HSE06 hybrid DFT predicts that SrNbNO2 (space group Ima2, No. 46) has an a of 7.956 angstrom, a unit-cell parameter b of 5.759 angstrom, a lattice parameter c of 5.824 angstrom, a mass per unit volume of 5.639 g/cc, an average nearest-neighbor distance of 2.035 angstrom and a shortest O–X distance (X in the first shell) of 1.940 angstrom.
TASK gives CsHF2 (space group P63/mmc, No. 194) an electron band mass of 0.62 m_e.
HSE06+D3(BJ) gives 1T-TiTe2 (space group P-3m1) (+1% uniaxial strain along [11-20], other dimensions held) a density of states within about 0.2 eV of the Fermi energy of 0.307 states/eV per atom, an average band velocity magnitude at EF of 5.432 10⁵ m/s, a strain energy Es of 0.679 meV atom⁻¹ and a uniaxial stress σ (positive in tension) of 0.933 GPa.
DFT (PBEsol) gives CdCu7O8 (space group P3m1) (-0.5% biaxial strain in the (0001) plane) a calculated Eg of 0.00 eV.
vdW-DF-cx gives the molybdenum indium oxide Mo3InO9 (space group P6mm, No. 183) (under uniaxial strain of +1.2% in the [0001] direction) a net magnetic moment μ of 0.04 μB/atom.
OFR2 gives the copper silicide Cu5Si (space group C2/m, No. 12) (remark: doubtful: it includes the strain energy of another functional's geometry) a heat of formation of -0.04 eV/atom.
PET-OMAD-S (machine-learned potential) predicts that the magnesium gallium tin nitride MgGa2SnN4 (space group Pmm2, No. 25) (remark: without LO-TO splitting) has a maximum zone-center phonon frequency (no LO-TO splitting) of 674 cm-1.
r2SCAN meta-GGA gives intermetallic Mo4Rh8Co3Ru (space group Cm, No. 8) a heat of formation of -0.16 eV/atom.